solid Be4(NO3)6O, molecular crystal, space group P3, 3 formula units per primitive cell by r2SCAN-D4//rev-vdW-DF2 (remark: the same calculation in rev-vdW-DF2 missed its lab check on differences between like compounds) → static sublimation energy (no vibrations) 119.1 kJ/mol, sublimation enthalpy at 298 K 114.3 kJ/mol, D4 dispersion part of the static sublimation energy 67.0 kJ/mol